First-principles data

compound  system  theory  remark  result
amorphous oxide with a metal composition of In:Ga:Zn = 1:4:1  Ga atom (neighbours O at 1.84, 1.88, 1.99 and 2.22 Å; nearest metal Ga at 2.82 Å; 1.76 Å from the defect) at an O vacancy (charge +1; the missing O was bonded to 3 Ga; nearest metals Ga at 1.6 Å, Ga at 1.8 Å, Ga at 2.4 Å, Ga at 3.6 Å and Ga at 3.7 Å)  r2SCAN  not checked against measurements; a learned potential made the glass; this method's Ga and In couplings were 30 to 70% too small in two measured radicals; the isotropic part lacks core polarization; this form is never the stable one in HSE06  Ga-69 isotropic HFCC 784 MHz; ⁶⁹Ga principal hyperfine coupling (smallest in magnitude) 735 MHz; ⁶⁹Ga hyperfine tensor eigenvalue of second-largest magnitude 742 MHz; largest-magnitude principal component of the gallium-69 hyperfine interaction 876 MHz
amorphous InGaZnO₄ generated with a cooling rate of 3 K/ps  O atom (bonded to 4 In at 2.05 to 2.29 Å), defect-free quenched configuration #4  LAK on r2SCAN geometries  such values missed their lab check; a learned potential made the glass  electric quadrupole coupling constant C_Q of the O-17 nucleus -1.44 MHz
β-Si3N4(10-10) with 4.5 NH2 and 4.5 NH per nm²  etch step (*N)3Si(NH2) + HF(g) + NH3(g) → (*N)3SiF + NH3(g) + NH3(g) (HF replacing NH2, with NH3 as the proton's relay), 1.32 nm² cell  HSE06-D3(BJ)//r2SCAN+rVV10 with a ωB97M-V cluster correction  r2SCAN+rVV10 missed its lab check on barriers  activation barrier (from an intermediate) 0.77 eV; energy of the transition state with respect to the infinitely separated reactants -0.57 eV; E(TS) − E(adsorbed products) 1.10 eV; effective barrier (largest energy rise from an earlier to a later state along the pathway, including desorption) 0.77 eV
silanol-terminated SiO₂ (α-cristobalite, (101) face) with 4.9 single ≡Si–OH sites per nm²  surface Si atom (bonded to 3 O, and to N of the adsorbate; 1.4 Å below the adsorbate-free surface's top heavy atom) beside reacted HNCO (turned into CH2NO2 (with OH from the slab, on Si)), adsorbate coverage of 0.61 per nm²  PBEsol ΔSCF on r2SCAN+rVV10 geometries  its lab check passed, but had no case like this; other products may be lower  BE(Si 2p3/2) relative to E_vac of the surface prior to adsorption (single-line experimental calibration) 108.42 eV; Si 2p3/2 BE shift from the substrate signal 0.02 eV
scission of surface-bound CH₃N(CH)CH₃ into surface-bound N(CH₃)₂ and CH on the Al/Ni termination of NiAl(110)  -  harmonic transition-state theory on optB88-vdW//rev-vdW-DF2  the same calculation in rev-vdW-DF2 missed its lab check on barriers  log10 of the forward rate constant in s⁻¹ at 200 °C 5.0; log10 of the forward rate constant in s⁻¹ at 300 °C 6.6; log10 of the forward rate constant in s⁻¹ at 400 °C 7.7; lg(k_rev/s⁻¹) at 300 °C, site-normalised, unit coverages 4.7
gas-phase reaction SiH3(NsBu2) + HF → SiH2F(NsBu2) + H2  -  transition-state theory on CCSD(T)//PBE0-D3(BJ)  not checked against measurements; the barrier from the reactants' complex may be much higher  log10 of the effective first-order rate constant in s⁻¹ for 100 Pa of coreactant at 200 °C -11.0; log10 of the effective first-order rate constant in s⁻¹ for 100 Pa of coreactant at 300 °C -8.7; log10 of the effective first-order rate constant in s⁻¹ for 100 Pa of coreactant at 400 °C -7.0
interstitial O in amorphous In-Ga oxide (In:Ga = 1:5)  at a site where it rests at charge 0 as a peroxide ion, with O bonded to Ga at 2.00 Å, Ga at 2.02 Å, and O bonded to Ga at 1.86 Å, In at 2.52 Å  HSE06  a learned potential made the glass; not checked against measurements, and a related check on crystals missed; one site in one model  charge-state transition level (−2/0) referenced to the VBM 2.00 eV
pair of neutral Ni and Pd atoms in vacuum  state: lowest found, energy reference: free atoms  scalar-relativistic CCSD(T)  not checked against measurements  interaction energy at a separation of 1.3 Å 29.45 eV; interaction energy at a separation of 1.4 Å 17.64 eV; interaction energy at a separation of 1.5 Å 10.23 eV; interaction energy at a separation of 1.6 Å 5.460 eV; interaction energy at a separation of 1.8 Å 0.572 eV; interaction energy at a separation of 2 Å -1.087 eV